Computed values

Compound	Symmetry	System	Method	Remark	Defect formation enthalpy ΔH_f [eV]
hexagonal GaAl2P3	P6_3mc	V_P^0 center (next to 3 Al and 1 Ga), pure-element reservoirs, 36-atom supercell	HSE06	doubtful: it includes the strain energy of another functional's geometry	4.59
tetragonal Sr2Au7Zn	P-4m2	V_Sr^0 center, pure-element reservoirs, 30-atom supercell	PBEsol	-	3.60
MgZn7S7Te	P1	neutral S vacancy (site 3 of 7), 32-atom cell, from the pure elements	r2SCAN+D3(BJ)	doubtful: it includes the strain energy of another functional's geometry	4.24
monoclinic Sc7AlN8	P2/m	V_N^0 center (site 1 of 4), pure-element reservoirs, 32-atom supercell	r2SCAN	-	4.18
Sr5Ag2In	Fmmm	neutral Sr vacancy (4-fold site), 32-atom cell, from the pure elements	MS-PBEl	doubtful: it includes the strain energy of another functional's geometry	0.68
monoclinic LaAuO3	P2_1/m	Cu_i^0 center, pure-element reservoirs, 30-atom supercell	MACE-MPA-0 (machine-learned potential)	-	1.38
tetragonal La2Au3GaAl4	P-4m2	Al_La^0 center, pure-element reservoirs, 30-atom supercell	r2SCAN	-	3.85
tetragonal Ba3NiN2O	P4/mmm	Ba_i^0 center, pure-element reservoirs, 28-atom supercell	HSE06	doubtful: it includes the strain energy of another functional's geometry	3.78
TaRu2Pt	P4/mmm	neutral Pt vacancy, 32-atom cell, from the pure elements	r2SCAN	-	4.08
MgCdZn2O4	I-42m	neutral Mg-on-Zn antisite, 32-atom cell, from the pure elements	LDA	-	-2.40
Mg3Pt12Bi	P4/mmm	neutral Mg vacancy (site 2 of 2), 32-atom cell, from the pure elements	PET-OMAD-S (machine-learned potential)	-	3.25
tetragonal In3Al2N5	I-4m2	V_N^0 center (site 2 of 3), pure-element reservoirs, 50-atom supercell	HSE06	doubtful: it includes the strain energy of another functional's geometry	2.99
rhombohedral Ti6VMoC4	R3m	Vac_C^0 center (next to 6 Ti), pure-element reservoirs, 24-atom supercell	PET-OMat-S (machine-learned potential)	-	2.32
monoclinic Sr2CuB2O6	P2_1/c	V_O^0 center (site 1 of 3), pure-element reservoirs, 44-atom supercell	PBEsol	-	3.74
La2RhAu3Zn4	P-4m2	neutral La-on-Au antisite (4-fold site), 30-atom cell, from the pure elements	PBEsol	-	1.23
MgBeCd2Te4	Cm	neutral Te vacancy (site 1 of 4), 48-atom cell, from the pure elements	PET-OMat-S (machine-learned potential)	-	2.89
orthorhombic Ta3NbW2Ru2	Pmm2	Ta_Ru^0 center, pure-element reservoirs, 32-atom supercell	HSE06	doubtful: it includes the strain energy of another functional's geometry	1.23
GaSb	-	Li_i^0 center, in the antimony-rich limit, using a cell of 32 atoms	MACE-MPA-0 (machine-learned potential)	-	-0.31
orthorhombic Pd6AuCu2Sn3	Pmmm	Cu_Sn^0 center (next to 2 Au, 2 Cu and 8 Pd), pure-element reservoirs, 24-atom supercell	HSE06	doubtful: it includes the strain energy of another functional's geometry	0.62
rhombohedral MgSc2Hf	R-3m	Sc_Hf^0 center, pure-element reservoirs, 36-atom supercell	TM	doubtful: it includes the strain energy of another functional's geometry	-0.02
cubic Fe2GaAl	Fm-3m	V_Ga^0 center, pure-element reservoirs, 32-atom supercell	PBEsol	-	2.54
trigonal AgSbTe2	P-3m1	V_Te^0 center (next to 6 Sb), pure-element reservoirs, 36-atom supercell	r2SCAN	doubtful: the cells may differ in a second way, such as a distortion that only some of them made, so their differences needn't come from the stated change	-0.83
ferroelectric alpha-K2ZnBr4	P2_1	V_Br^0 center (site 4 of 4), pure-element reservoirs, 28-atom supercell	LDA	doubtful: it includes the strain energy of another functional's geometry	3.78
Pb3SnSe2Te2	P4mm	neutral Te vacancy (next to 6 Pb), 32-atom cell, from the pure elements	HSE06	doubtful: it includes the strain energy of another functional's geometry	1.93
trigonal AlGaN2	P3m1	V_N^0 center (next to 1 Al and 3 Ga), pure-element reservoirs, 32-atom supercell	PET-OMat-S (machine-learned potential)	-	3.16
In7GaSe8	-	V_In^0 center (site 3 of 3) in a sheet, pure-element reservoirs, 32-atom supercell	HSE06	doubtful: it includes the strain energy of another functional's geometry	2.89
tetragonal Ba2TiRuO6	P4/mmm	V_O^0 center (next to 1 Ru and 1 Ti), pure-element reservoirs, 40-atom supercell	HSE06	doubtful: it includes the strain energy of another functional's geometry	3.26
rhombohedral Mg5Zn	R32	V_Zn^0 center, in the zinc-rich limit, using a cell of 48 atoms	r2SCAN+D3(BJ)	doubtful	1.04
hexagonal EuGaGe	P6_3/mmc	V_Ga^0 center, pure-element reservoirs, 36-atom supercell	MACE-MPA-0 (machine-learned potential)	-	0.79
tetragonal SrTa2Nb2O6	P4/mmm	V_O^0 center (4-fold site), pure-element reservoirs, 33-atom supercell	HSE06	doubtful: it includes the strain energy of another functional's geometry	6.83
orthorhombic MgCd2SnO4	Amm2	Cd_Mg^0 center, pure-element reservoirs, 32-atom supercell	r2SCAN+D3(BJ)	doubtful: a label or description may not fit the structure that was computed	3.37
orthorhombic Co7Ni5	Pmm2	V_Co^0 center (site 5 of 5), in the cobalt-rich limit, using a cell of 36 atoms	r2SCAN	-	1.64